Calculated properties

With HSE, we obtain for interstitial Mn in hexagonal La2O3 (space group P-3m1) a nearest-neighbour Mn–O distance, charge state -3 of 2.12 angstrom and a nearest-neighbour Mn–O distance, charge state -5 of 2.04 angstrom.
With DD-RSH-CAM, we obtain for a Mn<sub>Ba</sub> center in rhombohedral BaTiO<sub>3</sub> (remark: this charge state isn't settled) a nearest-neighbour Mn–O distance, charge state -1 of 2.15 angstrom and a distance of the Mn atom from the lattice site, charge -1 of 0.90 angstrom.